At the r²SCAN level, an O atom (bonded to 4 Zn; 3.06 Å from the defect) at an O vacancy holding one H (charge +1; as H on metal; the missing O was bonded to 1 Ga and 3 Zn; nearest metals Zn at 1.8 Å, Zn at 2.0 Å, Zn at 2.3 Å, Ga at 2.9 Å and Zn at 3.4 Å) in non-crystalline In–Ga–Zn oxide with [In]:[Ga]:[Zn] = 2:1:3 (remark: not checked against measurements; a learned potential made the glass; without the cell's charged background, about 0.2 eV higher per unit of positive charge; with the core hole its sign may differ) shows an initial-state oxygen 1s core-electron binding energy minus its mean value in the film without defects of -0.18 eV and a defect-induced initial-state shift in the O 1s binding energy of the same atom of 0.03 eV.
At the r2SCAN+rVV10 on rescaled PBEsol geometries level, the Pb solute atom at the (111) surface of cubic copper (Fm-3m) (close-packed B step (triangular riser) of the non-reconstructed (332) vicinal face, 11.7 Å terrace width, Pb line density 1 per 7.6 Å of step, reference state: Pb dopant in a topmost-layer Cu site midway across the terrace) (remark: not checked against measurements; sensitive to the k-mesh) shows an E_site (solute replacing Cu at the step edge) of -0.38 eV, a substitutional site energy at a surface-layer Cu position at the step bottom of 1.44 eV, an E_site (solute adatom attached to the step, μ_Cu = E_bulk per atom) of -0.20 eV and a relative energy of the adatom-on-terrace configuration (additional Cu atom taken at the bulk energy per atom) of 0.37 eV.
At the ωB97X-D3(BJ) level, the gas-phase abstraction Rh(MeCp)(chd) + F → Rh(cyclo[CH2CHCHCHCHCH])(MeCp) + HF (chd: 1,3-cyclohexadiene) shows an internuclear separation of the reacting C–H bond in the first reactant of 1.11 Å, a Mayer's bond order for the reacting carbon-hydrogen bond in the first-listed reactant of 0.94, a Hirshfeld charge of Rh in the first reactant of 0.33 e and a Hirshfeld charge of the reaction-site C atom in the first reactant of -0.08 e.
According to r²SCAN, a Zn–Mg defect pair (ZnAl–MgAl) in aluminum nitride (most stable geometry for each charge state) (remark: the spin is unsure; one charge would lose its carrier to a band; not checked against measurements) has a (0/1+) thermodynamic transition level above the valence band edge of -0.07 eV, a pressure coefficient of the (+1/0) charge transition level with respect to the valence band edge of -3 meV/GPa and a pressure dependence of the (+1/0) level depth below EC, d(EC − ET)/dP of 45 meV/GPa.
At the harmonic transition-state theory on rev-vdW-DF2 level, the reaction Ru(dmbd)(CO)3* → Ru(dmbd)(CO)2* + CO* on Al-terminated RuAl(100) precovered with 4.3 C2H5 per nm² (1.61 nm² cell, dmbd: 2,3-dimethylbutadiene) (remark: this method missed its lab check on clean surfaces' barriers; the saddle has no imaginary mode on a rigid slab; may be too fast, as any rise to the separated fragments isn't counted) shows a lg(k_fwd/s⁻¹) at 200 °C of -1.3, a lg(k_fwd/s⁻¹) at 300 °C of 0.6, a lg(k_fwd/s⁻¹) at 400 °C of 1.9 and a log10(sr) at 300 °C, with sr the reactive sticking coefficient without blocking by the layer of -12.9.
According to binary-encounter-Bethe (BEB) theory on G0W0 levels//ωB97X-D3(BJ), gaseous BCl2(NMe3) (name: dichloro(trimethylamine)boron) (remark: not checked against measurements) has a Maxwell-averaged electron ionisation rate coefficient ⟨σv⟩ at Te = 2 eV of 1e-15 m³/s, a Maxwell-averaged electron ionisation rate coefficient ⟨σv⟩ at Te = 3 eV of 5.9e-15 m³/s, a Maxwell-averaged electron ionisation rate coefficient ⟨σv⟩ at Te = 5 eV of 3.2e-14 m³/s and a Maxwell-averaged electron ionisation rate coefficient ⟨σv⟩ at Te = 10 eV of 1.5e-13 m³/s.
According to RPBE//rev-vdW-DF2, the dissociation of adsorbed MoO2Cl2 into adsorbed MoO2Cl and Cl on the I-covered, Si-terminated Mo3Si(110) surface (5.9 I nm⁻²) (simulation cell of 1.35 nm² in the surface plane) (remark: the barrier may be far too high, as the path may not begin at the reactant's lowest pose; the layer rearranges into a higher form than its reference, and a lower one may exist) has an ETS relative to the gas-phase reactant of 2.87 eV.
At the optB88-vdW//rev-vdW-DF2 level, the dissociation of adsorbed CH3CCHC to adsorbed CH2CCHC and H on Sc/Si-terminated ScSi(010) (unit cell with c < a < b) (remark: not checked against measurements) shows a surface reaction energy ΔE, each adsorbate in its own cell of 0.41 eV.
At the RPBE ΔSCF on r2SCAN+rVV10 geometries level, a Cl atom (bonded to Al) of intact adsorbed AlCl3 on clean W(110) (surface concentration Γ = 0.88 nm⁻²) (remark: not checked against measurements; at best metastable, as a reacted form is lower; a charge-transfer final state, so the main line may lie higher) shows a Cl 2p3/2 binding energy shift relative to Cl bonded to Al in gas-phase AlCl3 (work function of the adsorbate-free surface added) of -3.07 eV.
According to r2SCAN+rVV10//rev-vdW-DF2, the reaction NiCp2(g) + 20 N2O(g) → Ni(s) + 10 CO2(g) + 5 H2(g) + 20 N2(g) (remark: this method missed its lab check, putting depositions too far uphill) has a reaction energy (electronic) of -48.76 eV, a Gibbs free energy of reaction at 200 °C and 1 bar partial pressure of each gas of -59.77 eV, a Gibbs free energy of reaction at 300 °C and 1 bar partial pressure of each gas of -61.72 eV and a Gibbs free energy of reaction at 400 °C and 1 bar partial pressure of each gas of -63.71 eV.
According to ωB97M-V/SMD//B3LYP-D4 with no outer waters, aqueous [Zn(H2PO4)3(H2O)3]⁻ (octahedral, singlet, ligand bound by 2 phosphoryl O and 1 phosphoryl OH, protonated at coordinated phosphoryl O and phosphoryl O ×5; ligand, in any protonation state: phosphate) has an IAO partial charge of Zn of 1.56 e, an average net charge per H2PO4 ligand from IAO population analysis of -0.86 e, an IAO group charge averaged over the water ligands of 0.01 e and a q_IAO(most positive H) of 0.440 e.
At the HSE06 ΔSCF on r2SCAN+rVV10 geometries level, a C atom (in C3H8O2Ti; bonded to 3 H and C; one of 2 alike) of the adsorbed product of the step (O)2Ti(OiPr)2* + H2O → (O)2Ti(OH)(OiPr)* + iPrOH (earlier: Ti(OiPr)4 binds at O-H and loses OiPr as iPrOH, then the grafted group loses OiPr as iPrOH to another O-H) on hydroxylated anatase TiO2(001) surface (4.7 terminal OH/nm²) (surface concentration Γ = 0.78 nm⁻²) (remark: its lab check passed, but had no case like this; the real surface's full reconstruction is left out; the product may have lower forms) shows a C 1s core-level binding energy (CLBE, from the surface's pre-adsorption vacuum level, aligned to one measured peak) of 289.84 eV.
At the transition-state theory on ωB97M-V//r2SCAN+rVV10 level, the ligand transfer F* + SiBr4 → Br* + SiFBr3, which hands Br to a top In atom (originally bonded to 3 O and 3 F) on surface-fluorinated bixbyite In2O3(111) (F coverage: 3.4 atoms/nm²) (lateral cell area of 1.78 nm²) (remark: r2SCAN+rVV10 missed its lab check on barriers; a higher saddle may lie on the way; a lower path may exist; the barrier may be largely the molecule's release from another site; the reagent may bind far more strongly at the surface's O) shows a log10 of the rate coefficient in s⁻¹ for crossing the activation barrier from the adsorbed state, 150 °C of -0.1, a log10 of the rate coefficient in s⁻¹ for crossing the activation barrier from the adsorbed state, 250 °C of 2.4 and a log10 of the rate coefficient in s⁻¹ for crossing the activation barrier from the adsorbed state, 350 °C of 4.2.
At the r2SCAN ΔSCF level, the metal atom (of those within 4 Å) whose 1s level changes most at an O vacancy (charge +2) in amorphous gallium-zinc oxide (1:5 Ga:Zn) (remark: not checked against measurements; a learned potential made the glass; without the cell's charged background, about 0.2 eV higher per unit of positive charge; some sites include a lasting rearrangement of the glass) shows a Zn 2p core-level shift (CLS) averaged over the 18 sites with 3 O as bonded neighbours and referenced to the mean Zn binding energy in the defect-free film of 0.97 eV and a Zn 2p core-level shift (CLS) averaged over the 5 sites with 4 O as bonded neighbours and referenced to the mean Zn binding energy in the defect-free film of 0.38 eV.
At the ωB97M-V/SMD//B3LYP-D4 level, the wet-etch step in which aqueous OH⁻ breaks the Ge-O bond of the SiGe oxide model Ge(OH)3-OSiH3 (explicit solvation by 4 further H2O, 1 mol dm⁻³ etchant, associative mechanism as an alternative to the lowest route found) (remark: this method missed its lab check) shows a free energy of activation ΔG_act (25 °C, max. rise from reactants or any prior minimum) of 30.1 kJ mol⁻¹.
According to LAK on r2SCAN geometries, Si (Fd-3m) with N on 0.463% of the Si sites (2.3×10²⁰ cm⁻³) (periodic array of neutral dopants, at the undoped r2SCAN lattice, site symmetry 3m, no spin-orbit coupling) (remark: not checked against measurements; another form is close in energy, and other methods may prefer it; other states lie between the host-like edges) has a calculated ΔEg on doping (host-like band edges) of 0.001 eV.